When the (100) surface of CaMg (Cmmm) (5.9 Å film) is calculated with PBE, the density of states within about 0.2 eV of the Fermi level is 1.068 states/eV per atom.
We ran LDA on the (010) surface of Sc$_{2}$Pt$_{3}$Si$_{2}$ (Pbam, No. 55) (13.1 Å slab) and found that its density of states within about 0.2 eV of the Fermi level is 0.406 states/eV per atom.
When the (001) surface of W$_{2}$MoSi$_{6}$ (C2/m, No. 12) (13.4 Å slab) is calculated with r2SCAN, the density of states within about 0.2 eV of the Fermi level is 0.345 states/eV per atom.
We ran LDA on the (100) surface of Ni$_{2}$Cu$_{3}$ (C2/m, No. 12) (10.8 Å slab) and found that its density of states within about 0.2 eV of the Fermi level is 1.108 states/eV per atom.